[rev-vdW-DF2//r²SCAN+rVV10] (01-12) facet of InF3, reaction In* + 3 F* + 3 CF3COOH(g) → In vacancy + In(CF3COO)3(g) + 3 HF(g) at a top In atom (originally bonded to 6 F), 1.17 nm² cell (remark: r2SCAN+rVV10 missed its lab check on which materials etch): overall reaction energy per atom removed = 3.14 eV
[r²SCAN+rVV10+SOC] hafnium adatom on free-standing single-layer 1T-SnS2 (remark: the adatom has sunk in, nearly as a split interstitial; such values missed their lab check): transition level above valence band (+2/+1) = 0.83 eV, transition level below conduction band (+2/+1) = 1.13 eV, transition level relative to the vacuum level (+2/+1) = -6.28 eV
[r²SCAN+rVV10] bare monoclinic HfO2(001), surface Hf atom (bonded to 5 O and H; 0.9 Å below the adsorbate-free surface's top heavy atom) beside intact adsorbed GeH4, coverage 0.95 per nm² (remark: the surface is metastable, as it has a lower form; at best metastable, as a reacted form is lower): shortest bond length Hf-O = 1.97 Å, longest bond length Hf-O = 2.26 Å, bond length Hf-H = 2.26 Å
[r2SCAN] a-InGaZnO4 (cooling rate 3 K/ps), O atom (bonded to 3 In and 1 Zn; 3.22 Å from the defect) at interstitial H (charge +1; as a hydroxyl; nearest metals Ga at 2.5 Å, In at 2.7 Å, Ga at 2.9 Å, In at 3.1 Å and Zn at 3.1 Å) (remark: not checked against measurements; a learned potential made the glass; without the cell's charged background, about 0.2 eV higher per unit of positive charge; with the core hole its sign may differ): initial-state O 1s binding-energy shift (relative to its element's mean in the defect-free film) = 0.06 eV, initial-state O 1s binding-energy shift (relative to the same atom without the defect) = 0.22 eV
[B3LYP-D4/C-PCM] aqueous-phase reaction SiF3-Si(SiH3)(GeH3)2 + H2O (Si–Si cleavage, SiGe cluster model), 3 further explicit waters, in pure water, associative path (remark: this method missed its lab check): Gibbs energy rise at 25 °C (between the two points that set ωB97M-V's barrier) = 95.6 kJ/mol
[rev-vdW-DF2] bare TiN(100), ordered monolayer of the alcohol C10H5F17O (R-OH → RO* + ½ H2, R = 1H,1H,2H,2H-perfluorodecyl), 2.8 molecules per nm², 1 per cell (remark: this kind of calculation missed its lab check): monolayer thickness (from the uncoated surface's top atom to the molecules', not counting H) = 12.1 Å
[LAK on r²SCAN geometries] amorphous oxide of In and Zn in the atomic ratio 1:3, O atom (bonded to 3 In and 1 Zn; 2.72 Å from the defect) at an O vacancy holding one H (charge -1; as H on metal; the missing O was bonded to 1 In and 3 Zn; nearest metals Zn at 1.3 Å, In at 2.0 Å, Zn at 2.1 Å, Zn at 2.3 Å and Zn at 3.1 Å) (remark: such values missed their lab check; a learned potential made the glass; it may ionize in a larger cell; metals trap two of the electrons, and in HSE06 such forms are almost never as stable as charge +1): quadrupole coupling C_Q of ¹⁷O = 1.47 MHz
[HSE06 + transition-state theory with a kT/h prefactor] ordinary Si-Si bond in the interfacial region of SiO2 on relaxed Si0.25Ge0.75(001), 0.7 Å into the Si0.25Ge0.75 from interface 2, total charge 0, reaction: Si-Si + H2O → Si-OH + H-Si (remark: one path at one site in one model; the bonds that change differ from those named; the reactants have a lower arrangement; not checked against measurements): log10 of the zero-point-corrected forward rate per second (at 125 °C) = -8.8, log10 of the zero-point-corrected forward rate per second (at 400 °C) = 0.3
[DD-PBE0 on HSE06 geometries] wurtzite GaN (P6_3mc, no. 186), Ca–F complex (Ca_Ga–F_i), charge -1, spin 1/2, about C1 symmetry, nucleus: N with 4 Ga at 1.94 to 1.96 Å, 2.72 Å from the atom with the most spin (remark: the sign means little, as η is near 1): quadrupole coupling eQVzz/h of ¹⁴N = -0.24 MHz
[RPBE//r²SCAN+rVV10] amorphous-phase Al2O3 with a clean, unfunctionalized surface, etch step NF3(g) → 2 F (each on 1 Al) + NF (on 2 Al and 2 O), with the surface's Al-O formed, and Al-O parted (NF3 breaking its N-F bond), 1.11 nm² cell (remark: not checked against measurements; one patch of a glass that a learned potential made): adsorption energy before reaction (negative if bound) = 0.02 eV, reaction energy (from the separated reactants to the product) = -3.25 eV
[ωB97X-D3(BJ)] the transition state of the gas-phase protolysis Pt(CH2CHCH2)2 + CH3SH → Pt(CH2CHCH2)(CH3S) + CH3CHCH2, singlet path: Pt-C distance (breaking bond) = 2.19 Å, Pt-C Mayer bond order (breaking bond) = 0.75, H-S distance (breaking bond) = 1.60 Å, H-S Mayer bond order (breaking bond) = 0.53, Pt-S distance (forming bond) = 2.31 Å, Pt-S Mayer bond order (forming bond) = 0.72
[r²SCAN+rVV10] lanthanum-doped HfO2 in the polar Pca2_1 phase, La on 6.25% of cation sites with compensating V_O on 1.56% of O sites, (001) film at +2% biaxial strain, one quasi-random Hf30La2O63 cell, uniform polarization reversal with oxygen crossing the cation planes, through Pbcm (remark: not checked against measurements): switching barrier = 161.1 meV per formula unit, energy of the reversed state relative to the start, with the dopants left in place = 7.4 meV per formula unit, spontaneous polarization (half the charge switched along c) = 69.6 μC/cm²
[PBEsol] wurtzite AlN co-doped with 25% Mg and 25% Hf on the cation sublattice, with the dopants filling adjacent basal planes one after another, stress-free, Al24Mg12Hf12N48 cell: longitudinal sound speed along c at open circuit = 6.79 km/s
[RPBE] Re diffusion in bulk Mo (remark: the same calculation in r2SCAN missed its lab check): energy of the substitutional Re above the most stable state of Re there = 0.00 eV, energy of the pair of substitutional Re and a vacancy on Mo sites above the most stable state of Re there = 2.61 eV
[HSE06] ordered Hf0.5Zr0.5O2 (Cmmm, no. 65), Au at an interstitial site (remark: a further charge may be stable; a lower state may be missing; the carriers may be the host's own; this method missed its lab check): highest stable charge = 5 e, lowest stable charge = -1 e
[r²SCAN with HSE06 band edges] cubic ordered In0.25Al0.75As (P-43m, no. 215), Co on the Al site, an ordered alloy, in the growth that favours it most, with chemical potentials relative to the elements of -0.17 eV for Co and -0.91 eV for Al (remark: not checked against measurements): formation energy with Fermi level at valence band top (charge +2) = 1.74 eV, formation energy with Fermi level at valence band top (charge +1) = 1.33 eV, formation energy with Fermi level at valence band top (charge 0) = 1.57 eV, formation energy with Fermi level at valence band top (charge -1) = 2.11 eV, formation energy with Fermi level at valence band top (charge -2) = 4.20 eV, formation energy with Fermi level in mid gap = 1.03 eV
[LAK on r²SCAN geometries] amorphous oxide with a metal composition of In:Ga:Zn = 1:3:6, O atom (bonded to 1 In, 1 Ga and 2 Zn; to 1 Ga and 2 Zn without the defect; 3.56 Å from the defect) at interstitial H (charge -1; as a hydroxyl; nearest metals Zn at 2.5 Å, Zn at 2.6 Å, In at 2.7 Å, In at 2.8 Å and In at 3.1 Å) (remark: such values missed their lab check; a learned potential made the glass; metals trap two of the electrons, and in HSE06 such forms are almost never as stable as charge +1): quadrupole coupling C_Q of ¹⁷O = 2.97 MHz
[ωB97X-D3(BJ)] the reactant complex of the gas-phase protolysis RuF5 + HCOOH → Ru(HCOO)F4 + HF, quartet: Ru-F distance (bond that the reaction breaks) = 1.91 Å, Ru-F Mayer bond order (bond that the reaction breaks) = 0.66, H-O distance (bond that the reaction breaks) = 1.01 Å, H-O Mayer bond order (bond that the reaction breaks) = 0.86, Ru-O distance (bond that the reaction forms) = 2.06 Å, Ru-O Mayer bond order (bond that the reaction forms) = 0.48
[r²SCAN+rVV10//rev-vdW-DF2] the reaction 5/3 AlH3(N(CH3)3)(g) + WCl5(g) → W(s) + 5/3 AlCl3(g) + 5/3 N(CH3)3(g) + 5/2 H2(g) (remark: this method missed its lab check, putting depositions too far uphill): electronic reaction energy = -4.39 eV, reaction free energy with each gas at 1 bar (200 °C) = -6.36 eV, reaction free energy with each gas at 1 bar (300 °C) = -6.74 eV, reaction free energy with each gas at 1 bar (400 °C) = -7.13 eV
[G0W0@ωB97X-D3(BJ)//ωB97X-D3(BJ)] gaseous MoClBr, name: bromochloromolybdenum (remark: not checked against measurements): binding energy of occupied level 7 (counted from the highest, with levels of like energy grouped) = 11.7 eV, binding energy of occupied level 8 (counted from the highest, with levels of like energy grouped) = 11.9 eV, binding energy of occupied level 9 (counted from the highest, with levels of like energy grouped) = 12.1 eV, binding energy of occupied level 10 (counted from the highest, with levels of like energy grouped) = 12.5 eV, binding energy of occupied level 11 (counted from the highest, with levels of like energy grouped) = 13.0 eV, binding energy of occupied level 12 (counted from the highest, with levels of like energy grouped) = 13.4 eV
[PBEsol] diffusion of the pair of substitutional Mg and a vacancy on Si sites along the (211) twin boundary in C11b MoSi2 (remark: not checked against measurements; may be too low, as the bulk's cell is small): segregation energy from the same defect in bulk MoSi2 (negative if bound) = -2.67 eV
[HSE06] bixbyite In2O3, Sr on the In site, on the 8a site with 6 O neighbours at a mean 2.18 Å (remark: a charge may not be stable; a further charge may be stable; not checked against measurements): highest stable charge = 1 e
[HSE06] m-ZrO2, Ga–Ti complex (Ga_Zr–Ti_Zr), charge 0, spin 1/2, about C1 symmetry, nucleus: Ga with 4 O at 1.90 to 1.99 Å, part of the defect, 2.61 Å from the atom with the most spin (remark: a lower, rearranged state exists; the isotropic part lacks core polarization): principal ⁶⁹Ga hyperfine value (smallest in size) = -39.9 MHz, principal ⁶⁹Ga hyperfine value (middle in size) = -41.1 MHz, principal ⁶⁹Ga hyperfine value (largest in size) = -42.0 MHz
[r²SCAN ΔSCF on r²SCAN+rVV10 geometries] bare, unpassivated (10-10) AlN, Ga atom (bonded to 3 C, and to N of the surface) of intact adsorbed GaEt3, coverage 1.08 per nm² (remark: its lab check passed, but had no case like this; its calibration, in a metal, may not carry over; at best metastable, as a reacted form is lower): core-level Ga 2p3/2 binding energy (from the vacuum level of the adsorbate-free surface, calibrated to one measured line) = 1121.81 eV
[harmonic transition-state theory on rev-vdW-DF2] reaction Ni(Me-amd)2* + H* → Ni(Me-amd)* + HMe-amd* on Al-terminated Ni2Al3(10-11), HMe-amd: N,N'-dimethylacetamidine, Me-amd: N,N'-dimethylacetamidinate (remark: this method missed its lab check on barriers; the saddle is only one stage's, and another may be higher; a lower path, on which other bonds change too, may exist; the barrier may be far too high, as the path may not begin at the reactant's lowest pose; DFT didn't follow the whole path): log10 of the forward rate constant in s⁻¹ (200 °C, per site at unit coverages) = -2.9, log10 of the forward rate constant in s⁻¹ (300 °C, per site at unit coverages) = -0.3, log10 of the forward rate constant in s⁻¹ (400 °C, per site at unit coverages) = 1.6, log10 of the backward rate constant in s⁻¹ (300 °C, per site at unit coverages) = -3.2
[r2SCAN] Ga on As's site near the interface of pseudomorphic In0.5Ga0.5As on InP(001), 3.8 Å into the In0.5Ga0.5As from interface 1, at a site bonded to 2 Ga + 2 In (remark: one site in one model; one charge is only metastable; the same calculation in HSE06 missed its lab check): transition level above valence band of In0.5Ga0.5As (+1/0) = -0.17 eV, transition level above valence band of In0.5Ga0.5As (0/-1) = 0.21 eV, transition level above valence band of In0.5Ga0.5As (-1/-2) = 0.55 eV
[PBE0-D3(BJ) on r²SCAN+rVV10 geometries] vitreous LaAlO3, reaction La-O + HCl → La-Cl + H-O of one molecule with one La-O bond, at one 2.6 Å bond picked for a low product, with the attacked La bonded to 7 O, and the leaving O to 4 La at angles of 97°, 113° and 126° to the bond (remark: the same calculation in r2SCAN+rVV10 missed its lab check on reaction energies; a learned potential made the glass; other bonds change too; the search is unsure in glasses with a metal; the molecule falls apart with no barrier): reaction energy (from the free gas and the empty glass, negative if favourable) = -1.75 eV
[HSE06] diamond cubic Si, Pt–Li complex (Pt_Si–Li_i), in its lowest form at each charge (remark: the spin is unsure): change in formation energy at a hydrostatic volume change of -1.5% (charge 0) = 38 meV, change in formation energy at a hydrostatic volume change of +1.5% (charge 0) = -38 meV, change in formation energy at -2% biaxial strain in the (001) plane in the most favourable orientation (charge 0) = -114 meV, change in formation energy at +2% biaxial strain in the (001) plane in the most favourable orientation (charge 0) = -280 meV, change in formation energy at -1% strain under uniaxial stress along [110] in the most favourable orientation (charge 0) = -47 meV, change in formation energy at +1% strain under uniaxial stress along [110] in the most favourable orientation (charge 0) = -106 meV
[transition-state theory on RPBE with PBEsol's prefactor] adsorbed Sb monomer at a type-B step (triangular microfacet) on Ti(0001) (remark: the same calculation in r2SCAN+rVV10 missed its lab check on barriers; only a scale, as the barrier is under 3 kT): rate per path of hopping on the terrace (25 °C) = 2.7e+11 s⁻¹, rate per path of hopping on the terrace (100 °C) = 4e+11 s⁻¹, rate per path of hopping on the terrace (250 °C) = 6.2e+11 s⁻¹, rate per path of hopping on the terrace (400 °C) = 8e+11 s⁻¹
[r2SCAN] O on N's site with added H near the interface of Al2O3 on GaN(0001), 4.1 Å into the GaN from interface 1, the Ga face, (0001), of GaN against Al2O3 (remark: one site in one model; one charge is only metastable; the passivant doesn't stay bonded at the defect; its depth differs with its charge; the same calculation in HSE06 missed its lab check): transition level above valence band of GaN (+2/+1) = 3.26 eV
[r²SCAN+rVV10] Ge(110) capped by a monolayer of H, one on each topmost Ge, etch step (*Ge)(*GeH)2GeI + I(g) → (*GeH)2GeI2 + *Ge• (I• breaking the Ge-Ge back bond), 1.36 nm² cell (remark: not checked against measurements; without the halogen atom's spin-orbit coupling): adsorption energy before reaction (negative if bound) = -0.60 eV, reaction energy (from the separated reactants to the product) = -0.60 eV
[RPBE on r²SCAN geometries] Y-for-Zr substitution in amorphous Ru50Zr50, mean over sites (remark: not checked against measurements; a learned potential made the glass; only 1 site gave a value): substitution energy (against bulk Y and bulk Zr) = 0.50 eV